Computed values

Mo1 S6 Sn1 W1, sheet by HSE12 (remark: doubtful: the k-mesh, or the interpolation on it, may be too coarse) => conduction band minimum below the vacuum level 5.19 eV
(010)-oriented C1 K1 N1 Se1 surface in P2_1/c, 11.2 Å thick film by PBEsol => conduction band minimum below the vacuum level 1.74 eV
(110)-oriented γ-cuprous iodide surface, 12.6 Å thick film by rVV10 => conduction band minimum below the vacuum level 3.36 eV [experiment: CuI (F-43m): electron affinity 3 eV]
(10-10)-oriented Cs5 Cu1 Sb2 surface in R-3m, 9.2 Å thick film by r2SCAN+rVV10 (remark: doubtful: the result may have an error that comes from the set-up or the analysis) => conduction band minimum below the vacuum level 1.56 eV
(001)-oriented dibarium silicide surface in Pnma, 19.9 Å thick film by WC => conduction band minimum below the vacuum level 1.92 eV
(10-11)-oriented Ge1 Sn1 surface in P6_3/mmc, film thickness: 10.9 Å, termination: H by r2SCAN+SOC => conduction band minimum below the vacuum level 3.78 eV
(010)-oriented barium diazide surface in P2_1/m, 6.5 Å thick film by HSE06 => conduction band minimum below the vacuum level 0.97 eV
Pt1 Se6 Ti1 V1 in Cm, sheet, 2-layer by rVV10 => conduction band minimum below the vacuum level 5.27 eV
(010)-oriented Bi1 F1 O2 Pb1 surface in P2_1/m, 7.7 Å thick film by HSE06 => conduction band minimum below the vacuum level 1.62 eV
HgS in Pmn21, (100) surface, 15.3 Å film by PBEsol => conduction band minimum below the vacuum level 4.61 eV
(110)-oriented Bi2 O7 Si2 surface in C2/m, 16.7 Å thick film by r2SCAN => conduction band minimum below the vacuum level 3.55 eV
BaAgBi in P4/nmm, (100) surface, 5.0 Å film by HISS+SOC => conduction band minimum below the vacuum level 2.48 eV
(11-20)-oriented strontium titanium oxide surface in R-3, 10.7 Å thick film by PBEsol => conduction band minimum below the vacuum level 2.36 eV [experiment: SrTiO3 (Pm-3m): electron affinity 3.9 eV]
Mo3 S9 Se1 W2, neutral Va_{S} (site 8 of 9) in a sheet, 30 atoms per supercell by r2SCAN (remark: doubtful) => conduction band minimum below the vacuum level 4.76 eV
(010)-oriented Bi1 Fe1 O6 Pb2 surface in C2/m, 11.3 Å thick film by LDA (remark: not the ground state) => conduction band minimum below the vacuum level 5.08 eV
Ge1 I2 La2 in R-3m, sheet, 2-layer by HSE06+D3 => conduction band minimum below the vacuum level 4.41 eV